DFT results

r2SCAN gives Al on Si's site next to As on Si's site in alpha-quartz SiO2 (space group P3221) (net spin 1 μB at charge +1 and 0 μB at charge 0) a mass-weighted lattice relaxation ΔQ between the +1 and 0 charge states of 1.26 amu^½ Å and a largest shift in atomic position between the relaxed +1 and 0 charge states of 0.10 angstrom.

HSE06 predicts that substitutional Fe on the Ge site (Fe(Ge)) in rutile germanium(IV) oxide (total magnetization (μB): 2 for q = 0, 3 for q = -1, metastable minimum for q = -1) (remark: a lower electronic state was found) has a mass-weighted lattice relaxation ΔQ between the 0 and -1 charge states of 1.24 amu^½ Å and a largest shift in atomic position between the relaxed 0 and -1 charge states of 0.13 angstrom.

HSE06 predicts that substitutional Pt on the Al site (Pt(Al)) in wurtzite aluminium nitride (net spin moment: 3 μB for charge 0, 2 μB for charge -1) has a mass-weighted lattice relaxation ΔQ between the 0 and -1 charge states of 2.12 amu^½ Å and a largest shift in atomic position between the relaxed 0 and -1 charge states of 0.16 angstrom.

r2SCAN predicts that La on Hf's site next to interstitial Cu in monoclinic HfO2 (space group P21/c) (net spin 1 μB at charge +1 and 0 μB at charge 0) has a mass-weighted lattice relaxation ΔQ between the +1 and 0 charge states of 6.62 amu^½ Å and a largest shift in atomic position between the relaxed +1 and 0 charge states of 0.68 angstrom.

HISS gives the O self-interstitial (O(i)) in baddeleyite (zirconium(IV) oxide) (net spin moment: 0 μB for charge +2, 1 μB for charge +1) (remark: one charge is never the lowest (negative U)) a mass-weighted lattice relaxation ΔQ between the +2 and +1 charge states of 4.46 amu^½ Å and a largest shift in atomic position between the relaxed +2 and +1 charge states of 0.59 angstrom.

DD-r2SCAN gives a C–vacancy defect pair (C(N)–V(N)) in beta-trisilicon tetranitride (first N site 3-coordinate by Si, mean 1.73 Å, second N site 3-coordinate by Si, mean 1.74 Å, spin-only moments 0 μB (charge 0) and 1 μB (charge -1)) a mass-weighted lattice relaxation ΔQ between the 0 and -1 charge states of 4.33 amu^½ Å and a largest shift in atomic position between the relaxed 0 and -1 charge states of 0.63 angstrom.

HSE06 gives Zr on Y's site in cubic Y2O3 (space group Ia-3) (on the Y site with 6 O neighbours at a mean 2.28 Å, net spin 1 μB at charge 0 and 0 μB at charge -1, in a metastable form at charge -1) a mass-weighted lattice relaxation ΔQ between the 0 and -1 charge states of 2.84 amu^½ Å and a largest shift in atomic position between the relaxed 0 and -1 charge states of 0.14 angstrom.

DD-r2SCAN gives an Al–Ni defect pair (Al(Si)–Ni(i)) in diamond cubic elemental silicon (net spin moment: 1 μB for charge 0, 0 μB for charge -1) a mass-weighted lattice relaxation ΔQ between the 0 and -1 charge states of 2.73 amu^½ Å and a largest shift in atomic position between the relaxed 0 and -1 charge states of 0.33 angstrom.

HSE06 predicts that a Hf–vacancy defect pair (Hf(Ga)–V(Ga)) in monoclinic gallium sesquioxide (first Ga site 4-coordinate by O, mean 1.84 Å, second Ga site 4-coordinate by O, mean 1.84 Å, spin-only moments 2 μB (charge +2) and 1 μB (charge +1)) (remark: one charge is never the lowest (negative U); the pair isn't bound at some charges) has a mass-weighted lattice relaxation ΔQ between the +2 and +1 charge states of 6.89 amu^½ Å and a largest shift in atomic position between the relaxed +2 and +1 charge states of 0.68 angstrom.

HISS predicts that a Sn–H defect pair (Sn(C)–H(i)) in cubic diamond (carbon) (net spin moment: 0 μB for charge +1, 1 μB for charge 0) (remark: the pair isn't bound at some charges) has a mass-weighted lattice relaxation ΔQ between the +1 and 0 charge states of 2.17 amu^½ Å and a largest shift in atomic position between the relaxed +1 and 0 charge states of 0.76 angstrom.

HSE06 gives C on Si's site next to a vacancy of Si in 4H-SiC (space group P63mc) (on the hexagonal site of Si and the quasi-cubic site of Si, net spin 0 μB at charge 0 and 1 μB at charge -1, in a metastable form at charge -1) (remark: the spin is unsure; may be a broken-symmetry spin state) a mass-weighted lattice relaxation ΔQ between the 0 and -1 charge states of 0.83 amu^½ Å and a largest shift in atomic position between the relaxed 0 and -1 charge states of 0.13 angstrom.

HSE06 gives interstitial O near the interface of amorphous ZrO2 on amorphous Al2O3 (0.2 Å into the amorphous Al2O3 from interface 2, bonded to 1 Al + 1 O + 2 Zr at charge 0, bonded to 2 Al + 1 Zr at charge -2) (remark: one site in one model; the defect moves or rebonds away from this site; not converged with the cell's size; its depth differs with its charge; this method missed its lab check; includes rebonding) a 1D configuration coordinate offset ΔQ, charge states 0/-2 of 15.8 amu^½ Å.

HSE06 predicts that an O vacancy near the o-HfO2(100)/a-SiO2 interface (4.5 Å inside o-HfO2 from interface #2, site with 3 Hf neighbours) (remark: one site in one model; this method missed its lab check) has a 1D configuration coordinate offset ΔQ, charge states 0/-2 of 6.2 amu^½ Å.

HSE06 gives interstitial oxygen near the interfaces of SiO2 with the two polar faces of 4H-SiC (model 3) (0.3 Å into the 4H-SiC from interface 1, the Si face, (0001), of 4H-SiC against SiO2, bonded to 2 Si at charge 0, bonded to 2 Si at charge -2) (remark: one site in one model; the defect moves or rebonds away from this site; its depth differs with its charge; this method missed its lab check; includes rebonding) a 1D configuration coordinate offset ΔQ, charge states 0/-2 of 18.7 amu^½ Å.

HSE06 predicts that a P–vacancy defect pair (P(N)–V(N)) in wurtzite gallium mononitride (net spin moment: 0 μB for charge +3, 1 μB for charge +2) (remark: one charge is never the lowest (negative U)) has a mass-weighted lattice relaxation ΔQ between the +3 and +2 charge states of 4.08 amu^½ Å and a largest shift in atomic position between the relaxed +3 and +2 charge states of 0.28 angstrom.

HISS gives substitutional Cr on the Sn site (Cr(Sn)) in tetragonal rutile tin(IV) oxide (net spin moment: 2 μB for charge +2, 1 μB for charge +1) (remark: the spin is unsure) a mass-weighted lattice relaxation ΔQ between the +2 and +1 charge states of 3.36 amu^½ Å and a largest shift in atomic position between the relaxed +2 and +1 charge states of 0.18 angstrom.